Calculated properties

* PdSi (P213), (100) surface: the study of adsorption in BEEF-vdW (on RPBE's structures) BEEF-vdW error estimate for E_ads(H) 0.43 eV, Bayesian error estimate for the CO adsorption energy (BEEF-vdW) 0.36 eV, σ_BEEF-vdW(ΔE_ads(H) − ΔE_ads(CO)) 0.11 eV
* LaNi2Si2 (I4/mmm): DFT-r2SCAN ΔEf -0.78 eV per atom
* Hf14ZrWO32 (P1): DFT-r2SCAN ΔEf -3.67 eV per atom
* Pd2B (Pnnm), (101) surface: DFT-r2SCAN surface formation energy 1.67 J/m²
* Hf2TcPd (Fm-3m): DFT-r2SCAN shear elastic modulus 67 GPa, tensile modulus 180 GPa
* Lu2Mo4O15 (P21/c), (100) surface: DFT-r2SCAN ionization potential 8.50 eV
* Bi3AlO6 (Cmc21): r2SCAN+rVV10 mean atomic volume 14.5 A^3/atom
* TlLaTe4 (P4/nbm), (001) surface, atoms: as cut: band alignment in G0W0 (on r2SCAN's bands) IP (G0W0) 3.87 eV, electron affinity χ at the G_0W_0 level 3.00 eV
* Ac(CN2)Cl (P21/m): r2SCAN+rVV10 shear elastic modulus 37 GPa, tensile modulus 97 GPa
* HfGe (Pnma), (210) surface: RPBE H adsorption energy (RPBE) 0.03 eV
* Y5Rh2Te2 (Cmce): DFT-r2SCAN density ρ 6.39 g/cm3, formation energy ΔEcp relative to the most competing phases 18 meV per atom, cohesive energy (E_coh) 5.12 eV per atom, D(EF) 0.48 per eV per atom
* TcCd11As24 (C222): r2SCAN+rVV10 (remark: the magnetic order is undecided) net spin moment 0.08 Bohr magnetons per atom
* ZnMn2S4 (Fd-3m): DFT-r2SCAN ΔEf -0.90 eV per atom
* Co8Pd (I4/mmm): DFT-r2SCAN net spin moment 1.70 Bohr magnetons per atom
* HfCuGe2 (P4/nmm): DFT-r2SCAN net spin moment 0.00 Bohr magnetons per atom
* Rb2BaOsO6 (R-3): DFT-r2SCAN density ρ 5.60 g/cm3, formation energy ΔEcp relative to the most competing phases 4 meV per atom, cohesive energy (E_coh) 4.66 eV per atom